DFT results

crystal; case; functional; remark; initial-state O 1s binding energy relative to the average for oxygen in the defect-free film [eV]; initial-state O 1s core-level binding energy shift relative to the same atom in the defect-free structure [eV]
amorphous InGaZnO4 of low density (5.24 g/cm³); "O atom (bonded to 1 In and 2 Ga; 3.35 Å from the defect) at an O vacancy holding two H (charge +2; as one H on metal and a hydroxyl; the missing O was bonded to 2 Ga and 2 Zn; nearest metals Ga at 1.8 Å, Ga at 1.9 Å, Zn at 2.6 Å, Zn at 3.4 Å and Zn at 3.6 Å)"; DFT-r2SCAN; "not checked against measurements; a learned potential made the glass; includes a lasting rearrangement of the glass; without the cell's charged background, about 0.2 eV higher per unit of positive charge; with the core hole its sign may differ"; 0.33; 0.05